DFT results

formula & symmetry & system & method & remark & result \\
\hline
titanium disilicide (TiSi₂) & No. 63 & Fᵢ migration, along the fastest direction [001], p(F₂) = 1 bar, assuming a dilute solution and no compound formation & RPBE + harmonic transition-state theory on rescaled r²SCAN geometries and vibrations & not checked against measurements & base-10 logarithm of the permeability in atoms per meter per second at 100 °C 2.4; base-10 logarithm of the permeability in atoms per meter per second at 400 °C 9.3; base-10 logarithm of the permeability in atoms per meter per second at 800 °C 12.5 \\
amorphous InGaZnO4 of low density (5.24 g/cm³) & - & In atom (bonded to 4 O; 3.42 Å from the defect) at interstitial H (charge -1; as H on metal; nearest metals In at 1.8 Å, Zn at 2.0 Å, Zn at 2.4 Å, Zn at 2.5 Å and In at 3.2 Å) & DFT-r2SCAN & not checked against measurements; a learned potential made the glass; usually not the lowest form at this charge; without the cell's charged background, about 0.2 eV higher per unit of positive charge; with the core hole its sign may differ & initial-state In 1s core-level shift (CLS) from the mean In binding energy in the defect-free film -0.18 eV; change in the atom's initial-state In 1s binding energy on introducing the defect -0.14 eV \\